Relaxed structures from a DFT study of a free-standing 0.63 nm diameter [001] nanowire of Pt2Si (I4/mmm); 12 atoms per repeat

They can include metastable forms, forms that only their symmetry keeps from distorting, and reference structures, such as a clean host or a free molecule. Many lattices were held, and may come from another functional.

A wire (8 Pt and 4 Si atoms), relaxed in PBEsol:
12
Lattice="5.9613 0 0 0 16.6 0 0 -8.3 14.376" pbc="T F F"
Pt 1.378 4.372 5.101
Pt 4.584 4.372 5.101
Si 2.981 2.786 5.408
Pt 1.406 2.186 7.046
Pt 4.555 2.186 7.046
Pt 1.378 6.237 6.966
Pt 4.584 6.237 6.966
Si 0 4.228 7.11
Si 2.981 5.929 8.552
Si 2.981 2.684 8.654
Pt 1.406 4.292 9.153
Pt 4.555 4.292 9.153

A wire (8 Pt and 4 Si atoms), relaxed in r2SCAN:
12
Lattice="5.9613 0 0 0 16.6 0 0 -8.3 14.376" pbc="T F F"
Pt 1.401 4.359 5.089
Pt 4.561 4.359 5.089
Si 2.981 2.746 5.363
Pt 1.43 2.196 7.049
Pt 4.531 2.196 7.049
Pt 1.401 6.248 6.979
Pt 4.561 6.248 6.979
Si 0 4.251 7.088
Si 2.981 5.974 8.592
Si 2.981 2.644 8.695
Pt 1.43 4.289 9.142
Pt 4.531 4.289 9.142
